First-principles data

At the PBEsol+D3(BJ) level, CaSnSb2 (I-42d) (remark: doubtful: it includes the strain energy of another functional's geometry) shows a ΔHf of -0.24 eV atom⁻¹.